Calculated properties

Crystal	Case	Method	Excess of α over β electrons at an interatomic distance of 0.35 Å	Excess of α over β electrons at an interatomic distance of 0.4 Å	Excess of α over β electrons at an interatomic distance of 0.45 Å	Excess of α over β electrons at an interatomic distance of 0.7 Å	Excess of α over β electrons at an interatomic distance of 0.8 Å	Excess of α over β electrons at an interatomic distance of 0.9 Å
Rh–Sb pair (neutral atoms, isolated)	lowest unrestricted SCF solution located	scalar-relativistic r²SCAN	4	4	2	2	2	2